DFT results

At the r2SCAN meta-GGA level, a H interstitial in Ta₄N₅ (I4/m, No. 87) (lowest-energy site, H coordinated by 1 N) shows an energy quantum of the softest of the three localised hydrogen vibrations with the host held fixed of 104 meV, a H vibrational energy ħω (middle of three modes, frozen host lattice) of 106 meV and an energy of the highest of the three local vibrational modes of H in a frozen host lattice of 394 meV.